First-principles data

silicon vacancy close to the Si(111)/SiO2 interface, 1.9 Å deep on the Si side of interface 1, 4 Si bonds at the site by TASK (remark: one site in one model; one charge is only metastable; a nearby site is lower; a lower state of another sort isn't counted; the same calculation in HSE06 missed its lab check) => transition level above valence band of Si (+1/0) -0.11 eV
Ge on Si's site near the interface of HfO2/SiO2 on Si(001), 0.7 Å into the amorphous SiO2 from interface 2, the first interface of SiO2 with HfO2, at a site bonded to 4 O by HSE06 hybrid DFT (remark: one site in one model; one charge is only metastable; includes a wider rearrangement of the stack; not converged with the cell's size; this method missed its lab check) => transition level above valence band of Si (-1/-2) -0.36 eV, transition level below conduction band of Si (-1/-2) 1.49 eV, transition level above valence band of amorphous SiO2 (-1/-2) 3.19 eV, transition level below conduction band of amorphous SiO2 (-1/-2) 4.28 eV, transition level above valence band of amorphous HfO2 (-1/-2) 2.83 eV, transition level below conduction band of amorphous HfO2 (-1/-2) 2.72 eV
silicon vacancy close to the Si(001)/Al2O3 interface, 1.8 Å into the Si from interface 2, the lower (001) face of Si against Al2O3, at a site bonded to 4 Si by HISS (remark: one site in one model; one charge is only metastable; a nearby site is lower; a lower state of another sort isn't counted; includes a wider rearrangement of the stack; the carrier is trapped on other atoms nearby; the same calculation in HSE06 missed its lab check) => transition level above valence band of Si (-1/-2) 1.49 eV
O_i in the interfacial region of HfO2 on Si(001), 0.7 Å into the Si from interface 1, the upper (001) face of Si against HfO2, bonded to 2 Si at charge 0, bonded to 1 Hf + 2 Si at charge -2 by r2SCAN meta-GGA (remark: one site in one model; one charge is only metastable; the same calculation in HSE06 missed its lab check) => transition level above valence band of Si (0/-2) 1.20 eV